| Formula | System | Functional | Remark | Result |
|---|---|---|---|---|
| an O vacancy with added N near the interface of amorphous SiO2 on amorphous InGaZnO4 (model 2) | 6.6 Å into the amorphous InGaZnO4 from interface 1 | HSE06 hybrid DFT | one site in one model | total spin magnetisation in charge state -1 0.00 μ_B; distance from the N atom to its nearest bonded neighbor, Ga, in the -1 charge state 1.88 Å; IAO-based partial atomic charge on N at total charge -1 -0.93 e |
| interstitial C near the SiO$_{2}$/4H-SiC interfaces on both polar faces | 2.1 Å into the amorphous SiO2 from interface 1, the Si face, (0001), of 4H-SiC against SiO2, bonded to 1 O at charge +2, bonded to 1 H + 1 O + 1 Si at charge -1 | HSE06 hybrid DFT | one site in one model; the defect moves or rebonds away from this site | total spin magnetisation in charge state -1 1 μ_B; distance from the C atom to its nearest bonded neighbor, H, in the -1 charge state 1.088 Å; IAO-based partial atomic charge on C at total charge -1 -0.37 e; largest Hirshfeld-projected spin on any one atom, an C atom, charge state -1 0.50 μ_B |
| Si dangling bond (backed by three O) with added H near the interface of nitrided SiO2 on Si(110) | 6.1 Å deep in a-SiO$_{2}$, measured from interface 1 | HSE06 hybrid DFT | one site in one model | total spin magnetisation in charge state 0 0.00 μ_B |